Simulation summary

| compound | space group | system | functional | remark | result | expt. |
|---|---|---|---|---|---|---|
| MnAl2Si | P63/mmc | - | r²SCAN | - | mass density 4.17 g/cm³; energy above the lowest-energy combination of other phases 58 meV per atom; cohesive energy (E_coh) 3.96 eV atom⁻¹; N(E_F) 0.30 per eV per atom | - |
| TaNb2Re3 | P-3m1 | (10-10) surface | r²SCAN | - | surface formation energy 3.42 J m⁻² | - |
| LiZnBeAlS4 | I-4 | (100) surface | r²SCAN | - | surface formation energy 0.83 J m⁻² | - |
| Ru3Ga2Sb5 | I-43m | - | HSE06 | - | calculated minimum direct band gap 0.87 eV; calculated band gap with SOC 0.36 eV | - |
| La2AlRuO6 (100) surface | P21/c | - | r²SCAN | - | surface formation energy 1.41 J m⁻² | - |
| Y2Te3 | C2/m | - | r2SCAN+D4 | - | K_0 25 GPa | - |
| La11AgAl6B60 | P4/mmm | - | r²SCAN | - | modulus of rigidity (G) 111 GPa; tensile modulus 268 GPa | - |
| CaGe | Cmcm | - | r²SCAN | - | average vacancy-set energy 1.20 eV | - |
| A15 Fe | Pm-3n | - | r²SCAN | - | modulus of rigidity (G) 72 GPa; tensile modulus 189 GPa | Fe (Im-3m): shear modulus 81.6 GPa (293 K); Fe (cubic): Young's modulus 205.87 GPa (298 K) |
| Ca4CdO5 | I4/m | - | derived from a search for surface states (r2SCAN) | may differ on a face or cut of like energy | semilocal E_g(surface)/E_g(bulk) 93 % | - |
| Ce3Si6N11 | P4bm | - | r²SCAN | - | mean atomic volume 12.5 Å³/atom | - |
| Sb2Se3 | R-3m | - | HSE06+D3 | - | calculated bandgap 0.00 eV | Sb2Se3 (phase not stated): band gap 1.2 eV (direct, approximate) |